First-principles data

[PBEsol] ZnPt₂Sc (space group I4/mmm): C13 = 146.6 GPa, C33 = 250.5 GPa, C44 = 87.85 GPa, ν (Hill average) = 0.325, polycrystalline longitudinal elastic wave velocity v_l = 4.487 km s⁻¹, polycrystalline shear wave velocity = 2.283 km s⁻¹
[AM05] ScBr₂I (space group P6₃/mmc), keeping the TlBr₂I lattice (remark: doubtful: the gap is so narrow that the bands may be crossed or inverted): calculated smallest valence-to-conduction band gap at the same k-point = 0.067 eV